First-principles data

| compound | system | functional | remark | result |
|---|---|---|---|---|
| CH2 on Ir(111) | - | optB88-vdW//rev-vdW-DF2 | the same calculation in rev-vdW-DF2 missed its lab check; some starts fell apart, so it may be short-lived | formation energy (against CH4(g) and H2(g)) 0.69 eV |
| substitutional F at the O site in a-InGaZnO with In:Ga:Zn = 1:2:1 | O site, pre-defect bonds to Ga of 1.82/1.85/2.09 Å, E_F = E_C, vs. ½F2 and ½O2 | DD-PBE0 | a learned potential made the glass; not checked against measurements; one site in one model | formation energy (charge +1) -0.14 eV |
| adsorbed cyclo-CCH2CH2CHCHCHCH2CH on the (211) surface of rhodium | - | rev-vdW-DF2 | this method missed its lab check | formation energy (against CH4(g) and H2(g)) 6.05 eV |
| self-trapped-hole peroxide center with net charge +2 in amorphous In-Zn mixed oxide ([In]:[Zn] = 1:3) | in the few-Å vicinity of a VBM O atom, initially threefold coordinated (Zn 1.93 Å, Zn 2.03 Å, In 2.09 Å), electron chemical potential at the CBM, w.r.t. the pristine film | HSE06 | a learned potential made the glass; not checked against measurements, and a related check on crystals missed; one site in one model | formation energy (charge +2) 1.59 eV |
| atomic B adsorbed on Al-terminated γ-TiAl(110) | - | optB88-vdW//rev-vdW-DF2 | the same calculation in rev-vdW-DF2 missed its lab check | formation energy (against BH3(g) and H2(g)) -0.32 eV |
| interstitial N2 in amorphous Ga-Zn-O (Ga:Zn = 2:1) | at a void-edge site hosting molecular N2 at q = 0, neither N coordinated to a metal, E_F = E_C, N2 gas reference | HSE06 | a learned potential made the glass; not checked against measurements; without dispersion; one site in one model | formation energy (charge 0) 0.34 eV |
| Cu(CH3C(O)CHC(CH2)O)(acac) adsorbed on Cu(111) | acac: acetylacetonate | rev-vdW-DF2 | this method missed its lab check | formation energy (against Cu(s), CH4(g), H2O(g) and H2(g)) 10.68 eV |
| SiH3SiH2 on Ni/Si-terminated NiSi(111) with preadsorbed acac (1.9 nm⁻²) | 1.54 nm² cell, acac: acetylacetonate | optB88-vdW//rev-vdW-DF2 | the same calculation in rev-vdW-DF2 missed its lab check on clean surfaces | formation energy (against SiH4(g) and H2(g)) -0.82 eV |
| oxygen interstitial (O_i) in amorphous In-Ga oxide with In:Ga = 1:5 | at a site where it rests at charge 0 as a peroxide ion, with O bonded to Ga at 1.85 Å, Ga at 2.34 Å, and O bonded to Ga at 1.96 Å, In at 2.18 Å, Fermi level at the conduction band minimum, against ½O2 | HISS | a learned potential made the glass; not checked against measurements, and a related check on crystals missed; one site in one model; includes a lasting rearrangement of the glass | formation energy (charge -2) -2.82 eV |
| nitrogen substituting for oxygen in amorphous indium gallium oxide with In:Ga = 2:1 | relative to half a molecule each of N2 and O2, electron chemical potential at the CBM, O site with original nearest neighbours Ga at 1.87, 1.92 Å and In at 2.24 Å | DD-PBE0 | a learned potential made the glass; not checked against measurements, and a related check on crystals missed; one site in one model; may include the glass's own relaxation | formation energy (charge +1) 4.90 eV; formation energy (charge -1) 3.71 eV |
| substitutional F at the O site in a-InGaZnO with In:Ga:Zn = 1:1:4 | ½F2 and ½O2 reservoirs, electron chemical potential at the CBM, O site with Ga/Zn/In bonds of 1.86/2.06/2.09 Å in the defect-free cell | HSE06 | a learned potential made the glass; not checked against measurements; one site in one model; may include the glass's own relaxation; includes a lasting rearrangement of the glass | formation energy (charge -1) 0.94 eV |
| CH2CHC adsorbed on C49 TiSi2(021) with Si termination (a < c < b setting) | - | RPBE//rev-vdW-DF2 | the same calculation in rev-vdW-DF2 missed its lab check | formation energy (against CH4(g) and H2(g)) 3.95 eV |